Computed values

formula & case & functional & remark & result \\
\hline
polar tetragonal (P4mm) PbTiO3(001) slab between the (001) faces of two short-circuited platinum electrodes & 17 cation planes thick, ending in TiO2, at -3% biaxial strain, fcc Pt strained to fit the film, abrupt single-domain model & PBEsol on r²SCAN+rVV10 geometries & not checked against measurements & out-of-plane electric field in the film (negative if it opposes the polarization) 0.6 MV/cm \\
polar tetragonal (P4mm) PbTiO3(001) slab between the (001) faces of two short-circuited palladium electrodes & 17 cation planes thick, ending in TiO2, fcc Pd strained to fit the film, abrupt single-domain model & LDA on r²SCAN+rVV10 geometries & not checked against measurements; carriers spilled into the film in r2SCAN+rVV10, so barriers and fields reflect a pinned band edge, not the interface & out-of-plane electric field in the film (negative if it opposes the polarization) -3.0 MV/cm \\
polar Pca2_1 Hf0.5Zr0.5O2(001) slab between the (110) faces of two molybdenum electrodes shorted together & 8 cation planes thick, ordered alloy, at +2% biaxial strain, bcc Mo strained to fit the film, abrupt single-domain model, polarization counted from cubic fluorite & LDA on r²SCAN+rVV10 geometries & not checked against measurements & out-of-plane electric field in the film (negative if it opposes the polarization) -0.5 MV/cm \\
a shorted capacitor of wurtzite Al0.67Sc0.33N (0001) between B-ended TiB2(0001) electrodes & 8 cation planes thick, ordered alloy with zigzag chains of the rarer cation, AlB2-type TiB2 strained to fit the film, abrupt single-domain model & RPBE on r²SCAN+rVV10 geometries & not checked against measurements; the electrode is strained by up to 6.8%; an electrode reconstructed & out-of-plane electric field in the film (negative if it opposes the polarization) 7.6 MV/cm \\
a shorted capacitor of tetragonal (P4mm) BaTiO3 (001) between Pd(001) electrodes & 17 cation planes thick, ending in BaO, fcc Pd strained to fit the film, abrupt single-domain model & r²SCAN+rVV10 & not checked against measurements & out-of-plane electric field in the film (negative if it opposes the polarization) -0.9 MV/cm \\
orthorhombic (Pca2_1) Hf0.5Zr0.5O2(001) ferroelectric capacitor with Nb-terminated NbN(111) electrodes at zero bias & 8 cation planes thick, ordered alloy, rock-salt NbN strained to fit the film, abrupt single-domain model, polarization counted from cubic fluorite & RPBE on r²SCAN+rVV10 geometries & not checked against measurements; an electrode reconstructed; a band edge may be pinned at the Fermi level & out-of-plane electric field in the film (negative if it opposes the polarization) -3.2 MV/cm \\
shorted MIM capacitor with a wurtzite Al0.67Sc0.33N(0001) dielectric and Al(111) electrodes & 12 cation planes thick, ordered alloy with zigzag chains of the rarer cation, fcc Al strained to fit the film, abrupt single-domain model & r²SCAN+rVV10 & not checked against measurements; an electrode reconstructed & out-of-plane electric field in the film (negative if it opposes the polarization) 0.8 MV/cm \\
a shorted capacitor of wurtzite Al0.67Sc0.33N (0001) between Cu(111) electrodes & 8 cation planes thick, ordered alloy with zigzag chains of the rarer cation, fcc Cu strained to fit the film, abrupt single-domain model & PBEsol on r²SCAN+rVV10 geometries & not checked against measurements & out-of-plane electric field in the film (negative if it opposes the polarization) -1.5 MV/cm \\
orthorhombic (Pca2_1) Hf0.5Zr0.5O2(001) ferroelectric capacitor with Ti-terminated TiN(111) electrodes at zero bias & 8 cation planes thick, ordered alloy, rock-salt TiN strained to fit the film, abrupt single-domain model, polarization counted from cubic fluorite, with 1/2 F added for each outermost cation at its top interface, polarized away from the top interface & PBEsol on r²SCAN+rVV10 geometries & not checked against measurements & out-of-plane electric field in the film (negative if it opposes the polarization) 0.0 MV/cm \\
tetragonal (P4mm) BaTiO3(001) sandwiched between RuO2-terminated SrRuO3(001) electrodes under short-circuit conditions & 17 cation planes thick, ending in BaO, cubic perovskite SrRuO3 strained to fit the film, abrupt single-domain model, with Ca in place of all the outermost cations at its top interface, polarized away from the top interface & r²SCAN+rVV10 & not checked against measurements; sensitive to spin; a band edge is near the Fermi level in r2SCAN+rVV10, so carriers may spill into the film & out-of-plane electric field in the film (negative if it opposes the polarization) -2.4 MV/cm \\
tetragonal (P4mm) PbTiO3(001) sandwiched between SrO-terminated SrIrO3(001) electrodes under short-circuit conditions & 17 cation planes thick, ending in TiO2, cubic perovskite SrIrO3 strained to fit the film, abrupt single-domain model & PBEsol on r²SCAN+rVV10 geometries & not checked against measurements; carriers spilled into the film in r2SCAN+rVV10, so barriers and fields reflect a pinned band edge, not the interface & out-of-plane electric field in the film (negative if it opposes the polarization) -3.9 MV/cm \\
shorted MIM capacitor with a wurtzite Al0.67Sc0.33N(0001) dielectric and Pt(111) electrodes & 8 cation planes thick, ordered alloy with zigzag chains of the rarer cation, fcc Pt strained to fit the film, abrupt single-domain model, with Si in place of all the outermost cations at its top interface, polarized toward the top interface & TASK on r²SCAN+rVV10 geometries & not checked against measurements; an electrode reconstructed & out-of-plane electric field in the film (negative if it opposes the polarization) 4.2 MV/cm \\
a shorted capacitor of wurtzite Al0.67Sc0.33N (0001) between C-ended TaC(111) electrodes & 8 cation planes thick, ordered alloy with zigzag chains of the rarer cation, rock-salt TaC strained to fit the film, abrupt single-domain model & LDA on r²SCAN+rVV10 geometries & not checked against measurements & out-of-plane electric field in the film (negative if it opposes the polarization) 2.0 MV/cm \\
polar Pca2_1 Hf0.5Zr0.5O2(001) slab between the (110) faces of two tungsten electrodes shorted together & 8 cation planes thick, ordered alloy, bcc W strained to fit the film, abrupt single-domain model, polarization counted from cubic fluorite, with 1/2 H added for each outermost cation at its top interface, polarized toward the top interface & LDA on r²SCAN+rVV10 geometries & not checked against measurements & out-of-plane electric field in the film (negative if it opposes the polarization) 0.7 MV/cm \\
shorted capacitor of polar (Pca21) Hf0.5Zr0.5O2 (001) on Ti-ended TiN(111) and under W(110) & 8 cation planes thick, ordered alloy, rock-salt TiN and bcc W strained to fit the film, abrupt single-domain model, polarization counted from cubic fluorite, polarized away from the top interface & TASK on r²SCAN+rVV10 geometries & not checked against measurements; the film became distorted at an interface & out-of-plane electric field in the film (negative if it opposes the polarization) -5.7 MV/cm \\
a shorted capacitor of tetragonal (P42/nmc) HfO2 (100) between Si-ended CoSi2(001) electrodes & 8 cation planes thick, clamped to the polar phase's lattice, pseudocubic indices, fourfold axis in the plane along the polar phase's long axis, fluorite-type CoSi2 strained to fit the film, abrupt single-domain model & LDA on r²SCAN+rVV10 geometries & not checked against measurements; the electrode is strained by up to 5.6%; the film's middle turned polar & out-of-plane electric field in the film (magnitude) 0.0 MV/cm \\
FE BaTiO3 (tetragonal, P4mm, (001) orientation) between the Ru-terminated faces of two RuAl(001) electrodes shorted together & 16 cation planes thick, ending in TiO2 below and BaO above, CsCl-type RuAl strained to fit the film, abrupt single-domain model, polarized away from the top interface & TASK on r²SCAN+rVV10 geometries & not checked against measurements; the electrode is strained by up to 5.9%; carriers spilled into the film in r2SCAN+rVV10, so barriers and fields reflect a pinned band edge, not the interface & out-of-plane electric field in the film (negative if it opposes the polarization) 0.3 MV/cm \\
shorted MIM capacitor with a wurtzite GaN(0001) dielectric and Pt(111) electrodes & 8 cation planes thick, fcc Pt strained to fit the film, abrupt single-domain model & RPBE on r²SCAN+rVV10 geometries & not checked against measurements & out-of-plane electric field in the film (negative if it opposes the polarization) 0.5 MV/cm \\
wurtzite GaN(0001) film sandwiched between Nb-terminated NbN(111) electrodes under short-circuit conditions & 8 cation planes thick, rock-salt NbN strained to fit the film, single domain & LDA on r²SCAN+rVV10 geometries & not checked against measurements; an interface reacted; a band edge is near the Fermi level in r2SCAN+rVV10, so carriers may spill into the film & out-of-plane electric field in the film (negative if it opposes the polarization) -3.1 MV/cm \\
KNbO3(001) thin-film capacitor (polar tetragonal P4mm phase) with TiC(001) electrodes at zero bias (short circuit) & 16 cation planes thick, ending in NbO2 below and KO above, rock-salt TiC strained to fit the film, abrupt single-domain model, polarized away from the top interface & r²SCAN+rVV10 & not checked against measurements; the electrode is strained by up to 8.1%; sensitive to the k-mesh; carriers spilled into the film in r2SCAN+rVV10, so barriers and fields reflect a pinned band edge, not the interface & out-of-plane electric field in the film (negative if it opposes the polarization) -2.3 MV/cm \\
shorted MIM capacitor with a wurtzite Al0.67Sc0.33N(0001) dielectric and W(110) electrodes & 6 cation planes thick, ordered alloy with zigzag chains of the rarer cation, bcc W strained to fit the film, abrupt single-domain model & RPBE on r²SCAN+rVV10 geometries & not checked against measurements; the film is so thin that its interfaces distort its middle & out-of-plane electric field in the film (negative if it opposes the polarization) 4.7 MV/cm \\
shorted MIM capacitor with a wurtzite Al0.67Sc0.33N(0001) dielectric and Ta(110) electrodes & 8 cation planes thick, ordered alloy with zigzag chains of the rarer cation, bcc Ta strained to fit the film, single domain & PBEsol on r²SCAN+rVV10 geometries & not checked against measurements; the electrode is strained by up to 5.2%; an interface reacted & out-of-plane electric field in the film (negative if it opposes the polarization) 0.4 MV/cm \\
a shorted capacitor of wurtzite GaN (0001) between C-ended TaC(111) electrodes & 8 cation planes thick, rock-salt TaC strained to fit the film, single domain & LDA on r²SCAN+rVV10 geometries & not checked against measurements; an interface reacted & out-of-plane electric field in the film (negative if it opposes the polarization) 4.2 MV/cm \\
a shorted capacitor of polar (Pca21) Hf0.5Zr0.5O2 (001) between Ta-ended TaN(111) electrodes & 6 cation planes thick, ordered alloy, rock-salt TaN strained to fit the film, abrupt single-domain model, polarization counted from cubic fluorite & TASK on r²SCAN+rVV10 geometries & not checked against measurements; the film is so thin that its interfaces distort its middle; an electrode reconstructed & out-of-plane electric field in the film (negative if it opposes the polarization) 5.4 MV/cm \\